1. Sr₂PCl in R3̄m, temperature: 300, mass of: Cl, mass: 79.9: Boltzmann equation in r²SCAN+rVV10, with Cl's mass set to 79.9 mean lattice thermal conductivity at 300 K by the Boltzmann equation in r2SCAN, with one element's mass changed 1.88 W/(m K), lattice thermal conductivity in its best direction at 300 K by the Boltzmann equation in r2SCAN, with one element's mass changed 2.09 W/(m K), lattice thermal conductivity in its worst direction at 300 K by the Boltzmann equation in r2SCAN, with one element's mass changed 1.46 W/(m K), ratio of the best direction's lattice thermal conductivity to the worst's at 300 K by the Boltzmann equation in r2SCAN, with one element's mass changed 1.43, mean lattice thermal conductivity with one isotope of each element at 300 K by the Boltzmann equation in r2SCAN, with one element's mass changed 1.90 W/(m K), mean width of the phonons, as a share of their frequency, at 300 K by the Boltzmann equation in r2SCAN, with one element's mass changed 2.46 %